Calculations on gaseous VCpF⁻ (quintet, anion of: (cyclopentadienyl)fluorovanadium) with B2GP-PLYP-D3(BJ)//ωB97X-D3(BJ) (remark: the singlet is spin-contaminated, so the true gap may differ much; a ground state's spin is unsure; the ion is at best metastable) yield an electronic energy of the singlet relative to the quintet of 0.21 eV.